Computed values

- SrRhAs [P213]: r²SCAN average DOS within approximately ±0.4 eV of the Fermi level 0.308 states/eV per atom
- Sn₃Sr₄O₁₀ [I4/mmm], biaxially strained by +1.6% in the (100) plane: rigid-ion Morse (force field) strain-induced change in total energy 5.924 meV/atom, average in-plane stress (tensile positive) 4.061 GPa